Simulation summary

Calculations on O vacancy with 2 added F atoms near the amorphous Al2O3/amorphous SiO2 interface (d_int = 0.6 Å (in a-Al2O3, from interface #1)) with HISS (remark: one site in one model; not checked against measurements) yield an E_B (positive = exothermic binding) from 2 atomic F, same charge 0 on both sides of the reaction of 10.66 eV and a binding energy of 2 F relative to free atoms (positive = bound), with the Fermi level at the conduction band minimum of amorphous Al2O3 of 10.66 eV.

With transition-state theory on r2SCAN+rVV10, we obtain for the reaction O-H* + Ru(EtCp)2 → O-Ru(EtCp)* + EtCpH (Ru(EtCp)2 = bis(ethylcyclopentadienyl)ruthenium) at a full inhibitor layer of butylphosphonic acid (bound by BuPO3H2 + OH* → PC4H10O3* + H2O; 4.5 per nm²), less one molecule per cell, on hydroxylated monoclinic ZrO2(-111) with 4.5 bridging OH nm⁻² (10 Pa gas pressure, 1.33 nm² cell) (remark: not checked against measurements; from a constrained structure, not a true saddle; the final products' energy is unknown; the reference layer relaxed to a lower form; with estimated vibrations) a log10(net TOF / s⁻¹) at 150 °C, without competing reactions of -54.8, a log10(net TOF / s⁻¹) at 250 °C, without competing reactions of -44.7 and a log10(net TOF / s⁻¹) at 350 °C, without competing reactions of -37.8.

With r2SCAN+rVV10, we obtain for Sb single atom on pristine GaS monolayer, free-standing (at the transition state for crossing the sheet) a deformation energy, E_def, of the 2D sheet of 4.61 eV.

With harmonic transition-state theory on rev-vdW-DF2, we obtain for H atom transfer from adsorbed COH to the Si-terminated Mo5Si3(110) surface, leaving CO* (remark: this method missed its lab check on barriers) a log₁₀ of the forward rate constant k_f (s⁻¹) at 200 °C of 3.5, a log₁₀ of the forward rate constant k_f (s⁻¹) at 300 °C of 5.1, a log₁₀ of the forward rate constant k_f (s⁻¹) at 400 °C of 6.3 and a log10 of the backward rate constant in site⁻¹ s⁻¹ at 300 °C and unit coverages of -3.4.

Calculations on the aqueous cleavage of the Si-F bond of Si(SiH3)3-F (a cluster model of silicon after a halogen's etch) by water (helped by H3PO4) (3 further explicit waters, etchant at 1 mol/L, direct path with no adduct) with r2SCAN-D4/SMD//B3LYP-D4 (remark: this method missed its lab check) yield an activation free energy at 25 °C (largest rise from the reactants or any earlier minimum) of 68.8 kJ/mol and a log10 of the reaction rate per bond in 1/s from the Eyring equation at 25 °C with 1 M etchant of 0.7.

With ωB97X-D3(BJ), we obtain for gaseous ZnF2 (name: zinc difluoride) a r(Zn-F) (center to ligand) of 1.738 Å and a bond angle ∠(F–Zn–F) of 180 deg.

With hybrid DFT (HSE06), we obtain for a pair made of a Si monovacancy and a C monovacancy in 4H-silicon carbide (4H polytype, charge -1, spin 1/2, on the quasi-cubic site of C and the quasi-cubic site of Si, about Cs symmetry, nucleus: Si with 4 C at 1.81 to 1.91 Å, 3.67 Å from the atom with the most spin, mean of 2 alike) (remark: the isotropic part lacks core polarization) an isotropic HFCC of ²⁹Si of 5.46 MHz and a silicon-29 dipolar hyperfine coupling constant (A∥ − A_iso)/2 of -0.20 MHz.

Calculations on K in an interstitial position in quartz (silicon dioxide) (space group P3221) (spin magnetic moments of 1 and 0 μB in charge states 0 and -1, respectively, metastable in charge state 0) with HISS (remark: one charge is never the lowest (negative U); such values missed their lab check) yield a reorganization energy in charge state 0, from the optimized geometry of charge state -1 of 2.76 eV, a S_HR in charge state 0, from the geometry of charge state -1 of 110, an effective harmonic phonon energy of the q = 0 potential energy curve in the 0/-1 configuration coordinate diagram of 23 meV, a reorganization energy in charge state -1, from the optimized geometry of charge state 0 of 2.06 eV, a S_HR in charge state -1, from the geometry of charge state 0 of 64 and an effective harmonic phonon energy of the q = -1 potential energy curve in the 0/-1 configuration coordinate diagram of 28 meV.

With scalar-relativistic r2SCAN, we obtain for the Zn–Nb pair (neutral atoms, isolated) (lowest state found, head-on (180° c.m. scattering), c.m. energies) (remark: not checked against measurements) a turning-point distance for a collision energy of 1 eV of 2.062 Å, a turning-point distance for a collision energy of 3 eV of 1.879 Å, a turning-point distance for a collision energy of 10 eV of 1.612 Å, a turning-point distance for a collision energy of 30 eV of 1.344 Å, a turning-point distance for a collision energy of 100 eV of 1.060 Å and a turning-point distance for a collision energy of 300 eV of 0.822 Å.

With rev-vdW-DF2, we obtain for SiH3N(C(CH3)(NCH3))(CH3) on Cu(111) (remark: some starts fell apart, so it may be short-lived) a ΔZPE_ads of -0.02 eV, a q_ads (Bader) of -0.11 e, a Δφ on adsorption at 0.9 nm² per adsorbate of -1.64 eV and an upper end of the adsorbate's harmonic vibrational spectrum of 3087 cm-1.

With DFT (PBEsol), we obtain for Co on Al's site in zinc-blende AlP (space group F-43m) (charge -1, 3 unpaired electrons) a direction-independent on-site spring constant k of cobalt of 10.7 eV/Å².

With DFT (LDA), we obtain for a parallel bilayer of PtS2 on H-MoTe2 sliding from AbA BcA to AbA CaB stacking (stacking listed bottom to top, anions in uppercase, layers strained to a common in-plane lattice constant) (remark: not checked against measurements) an a of 3.491 Å, an electrostatic potential step change (top − bottom, in vacuum) of 275.7 mV, a half the magnitude of the change in 2D out-of-plane polarization on switching of 1.220 pC/m, a sliding barrier (out of AbA BcA stacking) of 50.88 meV per unit cell, a sliding barrier per area (out of AbA BcA stacking) of 4.819 meV/Å² and a barrier height ΔE for sliding out of the AbA CaB registry of 16.84 meV per unit cell.

With DLPNO-CCSD(T)/CBS//B3LYP-D4 plus ωB97M-V/SMD solvation, we obtain for the aqueous cleavage of the Si-F bond of Si(SiH3)3-F (a cluster model of silicon after a halogen's etch) by OH⁻ (2 further explicit waters, etchant at 1 mol/L, associative path) (remark: this method missed its lab check; the change with temperature is unreliable; rough, as its top isn't a saddle) a log10 of the reaction rate per bond in 1/s from the Eyring equation at 80 °C with 1 M etchant of 6.1.

With PBE0-D3(BJ)//ωB97X-D3(BJ), we obtain for the gas-phase insertion Ni(tmeda)Cl2 + SiH2 → Ni(SiH2Cl)(tmeda)Cl (tmeda: tetramethylethylenediamine) (remark: the same calculation in ωB97M-V missed its lab check on transition metals' reaction enthalpies) a ΔH of reaction at 298 K of -220.5 kJ/mol.

With optB88-vdW//rev-vdW-DF2, we obtain for CH4 on the mixed aluminum/scandium-terminated Al3Sc (111) surface (remark: the same calculation in rev-vdW-DF2 missed its lab check on binding energies) an adsorption free energy in the harmonic approximation at 200 °C and 10 Pa of 0.65 eV, an adsorption free energy in the harmonic approximation at 300 °C and 10 Pa of 0.82 eV and an adsorption free energy in the harmonic approximation at 400 °C and 10 Pa of 0.98 eV.

With transition-state theory on ωB97M-V//r2SCAN+rVV10, we obtain for HfCl4 adsorbed on a full inhibitor layer of (dimethylamino)trimethylsilane (bound by SiMe3(NMe2) + H* → SiC3H9* + C2H7N; 3.4 per nm²), less one molecule per cell, on amorphous InGaZnO4 with 6.9 OH per nm² (1.16 nm² cell, gas at 10 Pa) (remark: not checked against measurements; it binds more strongly between the inhibitors; one patch of a glass that a learned potential made; the slab has a lower form; with estimated vibrations) a log10 θ_eq of the intact molecule at 250 °C, neglecting reactions of -8.0.

With PBEsol + Boltzmann transport with a constant mean free path, we obtain for SrAg2 (space group Imma) (r2SCAN structure, axes a < b < c) (remark: the same calculation in r2SCAN missed its lab check) an apparent Hall density at T = 295 K based on the magnitude of the average R_H of 1.80 ×10²² cm⁻³ and a μ_Hall/ℓ (T = 295 K, MFP ℓ in nm) of 1.90 cm²/(V s).

Calculations on the recoil ejection of GeH from the surface of Si0.5Ge0.5(100), with OH on each dimer's Si and H on its Ge, on alternate sides of the row (kick along the outward normal to the group GeH as a whole, which has 1 Ge-Ge and 2 Ge-Si bonds to the surface and whose Ge lies 2.12 Å below the highest atom, 1.22 nm² cell at 0 K, one trajectory after a recoil of 8.166 eV) with r2SCAN molecular dynamics yield a maximum restoring force on GeH of 4.20 eV/Å, an increase in GeH height at maximum force F_max of 1.13 Å, an exit angle relative to the surface normal as the germanium breaks free of 31 deg, a lateral KE of the ejected Ge as it comes clear of 0.21 eV, a kinetic energy E_k of the slab as the germanium atom comes free of the surface of 1.15 eV and a maximum atomic displacement in the slab as the Ge atom clears the surface of 2.99 Å.

With HSE06 on r2SCAN geometries, we obtain for a Zn atom (neighbours O at 1.94, 1.99, 2.01 and 2.09 Å; H at 2.18 Å; nearest metal Zn at 2.69 Å; 2.18 Å from the defect) at interstitial H (charge 0; as H on metal; nearest metals Zn at 1.9 Å, Zn at 2.2 Å, Zn at 2.7 Å, Zn at 2.7 Å and Zn at 2.9 Å) in amorphous In-Zn oxide (In:Zn = 1:3) (remark: a learned potential made the glass; this form is never the stable one in HSE06) a s-channel spin population in the atom's projector augmented-wave sphere of -0.006 electrons, a p-orbital spin population in the atom's PAW sphere of -0.004 electrons and an atomic d spin population ρ_d within the PAW radius of 0.011 electrons.

Calculations on a suspended 4-cation-layer-thick TiO2 membrane cut parallel to the (101) plane of anatase (I41/amd) (2 by 1 cell, each surface having taken up 2 NH3 for every 39 Å²) with one-shot HSE06 on r2SCAN+rVV10 orbitals and geometries (remark: not checked against measurements; sensitive to the arrangement of H; the k-mesh can miss a band edge) yield an ionization energy averaged over both surfaces of 5.38 eV.

With r2SCAN ΔSCF on r2SCAN+rVV10 geometries, we obtain for an In atom (bonded to 3 C, and to O of the surface) of intact adsorbed InMe3 on bare MgO(100) (coverage 0.71 per nm²) (remark: not checked against measurements) an In 3d5/2 chemical shift with respect to In bonded to 3 C in trimethylindium (TMI) vapor of -2.02 eV, an initial-state part of the In 3d5/2 shift (relative to In bonded to 3 C in gaseous InMe3) of -0.89 eV and a final-state (screening) part of the In 3d5/2 shift (relative to In bonded to 3 C in gaseous InMe3) of -1.13 eV.

Calculations on the reaction MoOCl4(g) + 4 Zn(C2H5)2(g) → Mo(s) + 4 Zn(C2H5)Cl(g) + 7/2 C2H4(g) + CO(g) + 3 H2(g) with ωB97M(2) with measured sublimation enthalpies (remark: the same calculation in ωB97M-V missed its lab check) yield a ΔH_r at 298 K of -0.22 eV.

With HSE06-D3(BJ)//r2SCAN+rVV10, we obtain for the etch step *NH + HCl(g) → Cl (on 1 Ga) + *NH-H (HCl splitting its H-Cl bond) on GaN(10-10), with one F on each top Ga and one H on each top N (0.99 nm² cell) a calculated pre-reaction bandgap of the thin slab with surface states of 3.85 eV, an energy of the highest occupied state of the initial slab, referenced to vacuum of -8.71 eV, an E_LUMO − E_vac of the slab before reaction of -4.86 eV, a calculated HOMO–LUMO gap of the thin slab at the transition state, including surface states of 3.86 eV and a calculated band gap of the thin slab with adsorbed products, including surface states of 3.86 eV.

With RPBE//rev-vdW-DF2, we obtain for dissociation of adsorbed CH3CHCH2 into adsorbed CH3CCH2 and an adsorbed H atom on Ni-terminated δ-Ni2Si(100) (axes b < a < c) a forward activation barrier from the adsorbed reactant of 1.21 eV and an apparent activation barrier, referenced to the gas-phase reactant of 0.59 eV.